* A15 Ta3Ge (Pm-3n): PBE mean atomic volume 17.3 Å^3/atom